Simulation summary

At the PBE0-D3(BJ)//ωB97X-D3(BJ) level, the gas-phase dissociative ionization e⁻ + WSF4 → WSF3⁺ + F + 2 e⁻ (remark: not checked against measurements) shows an Eth (thermochemical, 0 K) of 13.32 eV.
According to HSE06, nickel atom replacing tungsten in a free-standing 2H-WS2 monolayer (remark: a hybrid suits the metal reservoir poorly; not checked against measurements) has a neutral formation energy relative to fcc Ni and bcc W of 4.77 eV.